Calculated properties

Within HSE06, nitrogen on the gallium site (N_Ga) in wurtzite GaN (P63mc, No. 186) (charge -1, spin 1/2, about Cs symmetry, nucleus: Ga with 4 N at 1.91 to 1.98 Å, 3.0 Å from the atom with the most spin, mean of 2 alike) (remark: the isotropic part lacks core polarization) is found to have a ⁶⁹Ga isotropic hyperfine coupling of 61.3 MHz and an anisotropic part (A∥ − a_iso)/2 of the ⁶⁹Ga hyperfine interaction of 4.73 MHz.
the gas-phase reaction In(OtBu)3 → In(OH)(OtBu)2 + Me2C=CH2 was studied in r2SCAN-D4//PBE0-D3(BJ) (remark: not checked against measurements), where its heat of reaction at 298 K (ΔH, negative if exothermic) equals 69.5 kJ/mol.
a cluster of 6 Sb atoms on a WSe2 monolayer (putative global minimum, unreacted with the surface) was studied in HSE06+D3(BJ)//r2SCAN+rVV10 (remark: the same calculation in r2SCAN+rVV10 missed its lab check), where its E_b = [n E_adatom/slab − E_cluster/slab − (n − 1) E_slab]/n equals 2.07 eV, its mean adsorption energy per atom relative to free atoms (positive = exothermic) equals 2.56 eV and its dissociation energy into adsorbed 4-atom and 2-atom clusters equals 1.50 eV.
Within optB88-vdW//r2SCAN+rVV10, the reaction Ru(C5H5)* + H2 → RuH* + CpH on amorphous Si3N4 with 4.3 NH2 and 4.3 NH per nm², carrying the product of N-H* + RuCp2 → N-Ru(C5H5)* + CpH (1.16 nm² surface unit cell) (remark: not checked against measurements; its edge-sharing tetrahedra may be unusually reactive; one patch of a glass that a learned potential made; the reference surface relaxed to a lower form; the slab has a lower form; the surface rearranged as it relaxed) is found to have an overall reaction energy, separated reactants to separated products of 2.95 eV.
Within r2SCAN, a Zn atom (bonded to 4 O at 1.90 to 2.12 Å) in a-InZnO (In:Zn = 2:1) (no defects, quench #2) (remark: such values missed their lab check; a learned potential made the glass) is found to have a ⁶⁷Zn NQCC (C_Q) of 21.1 MHz and a η_Q of 0.62.
Within r2SCAN, an In atom (bonded to 5 O; to 6 O without the defect; 2.41 Å from the defect) at an O vacancy (charge +2; the missing O was bonded to 2 In, 1 Ga and 1 Zn; nearest metals Zn at 2.0 Å, In at 2.3 Å, In at 2.4 Å, Ga at 2.5 Å and Ga at 2.7 Å) in a-In–Ga–Zn–O with cation ratio In:Ga:Zn = 4:2:3 (remark: not checked against measurements; a learned potential made the glass; without the cell's charged background, about 0.2 eV higher per unit of positive charge; with the core hole its sign may differ) is found to have an initial-state chemical shift of the In 1s binding energy from its mean in the defect-free film of 0.05 eV and an initial-state contribution to the In 1s binding energy shift, referenced to the same atom with no defect present of 0.12 eV.
A Ga atom (bonded to 5 O; 3.89 Å from the defect) at an O vacancy holding one H (charge +1; as H on metal; the missing O was bonded to 3 Ga; nearest metals Ga at 1.9 Å, Ga at 2.3 Å, Ga at 2.3 Å, Zn at 2.5 Å and Ga at 3.4 Å) in a-In–Ga–Zn–O with cation ratio In:Ga:Zn = 1:2:1 was studied in r2SCAN (remark: not checked against measurements; a learned potential made the glass; without the cell's charged background, about 0.2 eV higher per unit of positive charge; with the core hole its sign may differ), where its initial-state chemical shift of the Ga 1s binding energy from its mean in the defect-free film equals -0.01 eV and its initial-state contribution to the Ga 1s binding energy shift, referenced to the same atom with no defect present equals -0.06 eV.
Within ωB97M-V//ωB97X-D3(BJ), the gas-phase dissociative electron attachment e⁻ + CoOI → CoI⁻ + O (remark: not checked against measurements; unsure, as CCSD(T) disagrees; a ground state's spin is unsure) is found to have a thermochemical reaction threshold ΔE(0 K) of 2.32 eV.
the intermediate formed during F⁻-induced Sc–O scission of the Sc2O3 model cluster Sc(OH)F(H2O)-OSc(OH)2(H2O) in water (3 further explicit waters, etchant at 1 mol/L, a path on which the metal first binds the new group; at this point: with the bond whole and a new group other than water on the metal) was studied in ωB97M-V/SMD//B3LYP-D4, where its Wiberg bond index of the Sc–O bond to the leaving group equals 0.39, its IAO partial charge of the central Sc equals 1.39 e and its intrinsic atomic orbital (IAO) charge of the departing oxygen equals -0.87 e.
Within ωB97M(2)//PBE0-D3(BJ), the gas-phase reaction TiCp2Cl2 + NH3 → TiCp2Cl(NH2) + HCl (remark: not checked against measurements) is found to have a heat of reaction at 298 K (ΔH, negative if exothermic) of 85.4 kJ/mol.
Within rev-vdW-DF2//r2SCAN+rVV10, the reaction O-H* + HfCl4 → O-HfCl3* + HCl at a full inhibitor layer of trimethoxy(propyl)silane (bound by Si(nPr)(OMe)3 + H* → SiC5H13O2* + CH4O; 2.0 per nm²), less one molecule per cell, on amorphous TiO2 with 4.1 OH per nm² (1.46 nm² cell) (remark: not checked against measurements; an unconfirmed saddle; one patch of a glass that a learned potential made) is found to have a transition-state energy relative to the separated reactants of -0.91 eV, a transition-state energy relative to the adsorbed state of 0.60 eV and a TS energy on the inhibited surface relative to that on the uninhibited surface, each at its best site of 0.27 eV.
gaseous Rh(dmae)⁺ (doublet, cation of: (2-dimethylaminoethoxo)rhodium) was studied in ωB97X-D3(BJ), where its Hirshfeld charge on Rh equals 0.60 e, its Hirshfeld charge on the 2-dimethylaminoethoxo ligand equals 0.41 e, its net Hirshfeld spin population at the Rh site equals 0.79 and its Hirshfeld spin population on the 2-dimethylaminoethoxo ligand equals 0.21.
Within optB88-vdW on rev-vdW-DF2 geometries, an ordered monolayer of the thiol C10H5F17S (R-SH → RS* + ½ H2, R = 1H,1H,2H,2H-perfluorodecyl) on bare Ru(0001) (3.17 molecules per nm², 2 per cell) (remark: this kind of calculation missed its lab check; such changes were mostly too negative; noisy by about 0.05 eV) is found to have a change in work function after coating (Δφ) of -0.34 eV.
a free-standing (001) film of 6 cation layers cut from polar orthorhombic (Pca21) ZrO2 (polar axis c, with 4 H2O taken up on each face per 27 Å² cell, faces named by its polarization as cut) was studied in HSE06 on r2SCAN+rVV10 geometries (remark: not checked against measurements; the film left that phase as it relaxed, and what it became depends on the search), where its surface excess energy per unit area relative to the parent crystal and gaseous H2O at 0 K, averaged over both sides equals -0.814 J m-2 and its E_form from bulk monoclinic P21/c and free molecular H2O at 0 K equals -163.5 meV per cation.
A surface Ir atom (bonded to O and 9 Ir, and to Ge of the adsorbate; 1.2 Å below the adsorbate-free surface's top heavy atom; one of 3 alike) beside reacted GeCl4 (split into ClGe (on Ir) and 3 × Cl (on Ir)) on Ir(111) with a quarter monolayer of O adsorbed at fcc hollows in a (2×2) pattern (adsorbed at a surface density of 0.98 × 10¹⁴ per cm²) was studied in r2SCAN ΔSCF on r2SCAN+rVV10 geometries (remark: its lab check passed, but had no case like this; other products may be lower), where its E_B(Ir 4f7/2) (E_F = 0, calibrated to one experimental line) equals 60.69 eV, its binding energy offset of the iridium 4f7/2 photoemission peak from the substrate's own peak equals -0.12 eV, its Ir 4f7/2 XPS shift due to initial-state effects, measured from the substrate's own peak equals -0.25 eV and its final-state contribution to the Ir 4f7/2 core-level shift relative to the substrate peak equals 0.13 eV.
Within transition-state theory with Eckart tunneling on PBE0-D3(BJ)//ωB97X-D3(BJ), the gas-phase reaction HF + cyclo[OSiH2OSiH2OSiH2] → HOSiH2OSiH2OSiH2F (second reactant: a molecular model of a siloxane ring of three Si; surface modeled: silica) (remark: not checked against measurements) is found to have a log₁₀[k_∞(100 °C)/(cm³ molec⁻¹ s⁻¹)] of -21.3, a log₁₀[k_∞(200 °C)/(cm³ molec⁻¹ s⁻¹)] of -19.5, a log₁₀[k_∞(300 °C)/(cm³ molec⁻¹ s⁻¹)] of -18.2 and a log₁₀[k_∞(400 °C)/(cm³ molec⁻¹ s⁻¹)] of -17.3.